First-principles data

O vacancy near the amorphous La2O3/amorphous SiO2 interface, layer: amorphous SiO2, distance from interface 2: 5.8 Å, bonded atoms: 2 Si; HISS (remark: one site in one model; includes a wider rearrangement of the stack; not converged with the cell's size; an unsure charge correction; the same calculation in HSE06 missed its lab check); thermodynamic transition level ε(+2/0) relative to the valence band maximum of amorphous La2O3 3.49 eV